Simulation summary

We ran r²SCAN + Landauer transport on the Al-doped (213̄1) twin boundary in hcp Ru (replacing Ru, 1.07 solute atoms per nm²) (remark: this method missed its lab check on pure metals' clean boundaries; may not be converged) and found that its added area-specific resistance vs. the undoped boundary is 0.060 fΩ m², its RA is 0.828 fΩ m², its mean electron reflection probability is 55.7 % and its area-normalized Landauer conductance is 0.6726 ×10¹⁵ S/m². We ran B2GP-PLYP-D3(BJ)//ωB97X-D3(BJ) on the gas-phase dissociative electron attachment e⁻ + Pt(OH)2 → Pt(OH)⁻ + OH (remark: not checked against measurements; a ground state's spin is unsure) and found that its 0 K thermochemical limit for the reaction is 1.54 eV. When the gas-phase reaction GeBr4 + H2S → GeBr3(SH) + HBr is calculated with ωB97M(2)//PBE0-D3(BJ) (remark: not checked against measurements), the ΔH_rxn at 298 K is 24.2 kJ mol⁻¹. We ran binary-encounter-Bethe (BEB) theory on Hartree-Fock orbitals with an ωB97M-V threshold on gaseous ZnCl2(OH2) (name: aquadichlorozinc) (remark: not checked against measurements) and found that its total electron-impact ionization cross section Q_ion(100 eV) is 11.0 Å², its total electron-impact ionization cross section Q_ion(200 eV) is 9.02 Å², its total electron-impact ionization cross section Q_ion(500 eV) is 5.58 Å² and its total electron-impact ionization cross section Q_ion(1000 eV) is 3.50 Å². When the reaction of NbO(OH)₂-NHNbO(OH)₂ (a model cluster for the oxidized niobium nitride surface) with H₂O₂ in water that breaks the Nb–N bond without O–O cleavage (3 added explicit waters, c(etchant) = 1 mol/L, via initial addition of the new group to the metal) is calculated with r²SCAN-D4/SMD//B3LYP-D4 (remark: this method missed its lab check; no saddle was found, so a constrained structure stands in for it; in ωB97M-V/SMD it lies below a neighboring minimum, so is no barrier from that side; includes the metal's uptake of water; the metal may hold too few waters; forms with a further bridge, which can be much lower, were left out), the TS3 free energy vs. free reactants (Nb-N bond rupture, 25 °C) is -52.4 kJ mol⁻¹. When H2 adsorbed on methylated amorphous SiO2 (a model of SiOCH), with 2.8 Si-CH3 and 1.4 OH per nm², carrying the product of O-H* + Ru(dmbd)(CO)3 → O-Ru(CO)3(dmbd·H)* (1.45 nm² surface unit cell) is calculated with transition-state theory on HSE06-D3(BJ)//r²SCAN+rVV10 (remark: not checked against measurements; one patch of a glass that a learned potential made; the slab may have a lower form), the 150 °C rate constant for desorption as the intact molecule, as log10(k/s⁻¹) is 12.7, the 250 °C rate constant for desorption as the intact molecule, as log10(k/s⁻¹) is 12.7, the 350 °C rate constant for desorption as the intact molecule, as log10(k/s⁻¹) is 12.6 and the 450 °C rate constant for desorption as the intact molecule, as log10(k/s⁻¹) is 12.6. When an O atom (bonded to 2 In and 2 Ga; 3.48 Å from the defect) at interstitial H (charge -1; as a hydroxyl; nearest metals Ga at 2.5 Å, In at 2.6 Å, Ga at 2.8 Å, In at 3.2 Å and In at 3.3 Å) in indium gallium oxide (amorphous, 1 In per 1 Ga) is calculated with r2SCAN (remark: such values missed their lab check; a learned potential made the glass; metals trap two of the electrons, and in HSE06 such forms are almost never as stable as charge +1), the oxygen-17 quadrupolar coupling C_Q is 1.97 MHz and the η_Q is 0.56. We ran rev-vdW-DF2//r²SCAN+rVV10 on the reaction Ru(C6H6)(chd) → Ru(chd)* + C6H6* (Ru(C6H6)(chd) = (benzene)(1,3-cyclohexadiene)ruthenium) at a full inhibitor layer of acetic acid (bound by AcOH → C2H3O2* + ½ H2; 5.6 per nm²), less one molecule per cell, on pristine TiN(100) (1.78 nm² surface unit cell) (remark: not checked against measurements; from a constrained structure, not a true saddle; its electronic state is in doubt) and found that its barrier height measured from the adsorbed state is 0.84 eV. We ran ωB97M-V/SMD//B3LYP-D4 with no outer waters on aqueous [ScF(H2O)5]²⁺ (octahedral, singlet) and found that its scandium–fluorine Wiberg bond order (WBO) is 0.73, its lowest Sc–O(H2O) WBI is 0.32 and its highest Wiberg bond index (WBI) between Sc and a coordinated water molecule is 0.39. When a top Ga atom (originally bonded to 3 F and 2 O) carrying 2 HCOO (the surface has 2 F fewer) on fluorinated β-Ga2O3(010), with 11.6 F per nm² (1.37 nm² cell) is calculated with r²SCAN+rVV10 (remark: the surface is metastable, as it has a lower form), the atomic charge of Ga from Bader analysis is 2.11 e, the Σq_Bader over the ligands is -1.25 e, the Δz of the Ga atom (positive outward) is 0.17 Å, the shortest bond distance from the Ga atom to the surface is 1.87 Å and the residual coordination number of the Ga atom to the surface is 4. We ran ωB97X-D3(BJ) on gaseous Co(CO)3⁺ (triplet, cation of: tricarbonylcobalt) and found that its ZPE is 0.620 eV, its lowest vibrational frequency in the harmonic approximation is 68 cm⁻¹ and its highest ν_harm is 2325 cm⁻¹. When oxygen vacancy (V_O) in amorphous InGaZnO₄ quenched at 270 K/ps (mean across samples) is calculated with HSE06 (relaxed in HSE06) + transition-state theory with r²SCAN prefactors (remark: a learned potential made the glass; not checked against measurements), the log10 of the effective defect diffusivity in cm²/s at 100 °C, Fermi level at the conduction band minimum, including trapping at charge 0 is -21.8, the log10 of the effective defect diffusivity in cm²/s at 200 °C, Fermi level at the conduction band minimum, including trapping at charge 0 is -17.4, the log10 of the effective defect diffusivity in cm²/s at 300 °C, Fermi level at the conduction band minimum, including trapping at charge 0 is -14.5 and the log10 of the effective defect diffusivity in cm²/s at 400 °C, Fermi level at the conduction band minimum, including trapping at charge 0 is -12.5. When the reaction AlH3* → AlH2* + H* on Al-terminated RuAl(100) is calculated with r²SCAN+rVV10//rev-vdW-DF2 (remark: this method puts whole depositions too far uphill), the Δ_rE for separately adsorbed species is 0.65 eV. We ran transition-state theory on RPBE with r²SCAN+rVV10's prefactor on a single W adatom at a close-packed step of Mo(110) (remark: the same calculation in r2SCAN+rVV10 missed its lab check on barriers) and found that its jump rate per path parallel to the step at its foot, 25 °C is 2.6 s⁻¹, its jump rate per path parallel to the step at its foot, 100 °C is 660 s⁻¹, its jump rate per path parallel to the step at its foot, 250 °C is 360000 s⁻¹ and its jump rate per path parallel to the step at its foot, 400 °C is 1.2e+07 s⁻¹. When Ge(110), with one H on each top Ge atom is calculated with r²SCAN+rVV10 (remark: a thin slab's edges, which may be those of its other face), the E_VBM − E_vac is -4.43 eV and the E_CBM − E_vac is -3.42 eV. When the adsorption system BH₂OC(CH₃)(CHC(CH₃)(O)) on platinum (111) is calculated with r²SCAN+rVV10//rev-vdW-DF2 (remark: the same calculation in rev-vdW-DF2 missed its lab check), the surface binding energy of the adsorbate, E_b (negative if bound) is -0.97 eV and the formation energy referenced to gas-phase BH₃, H₂O, CH₄ and H₂ is 3.29 eV.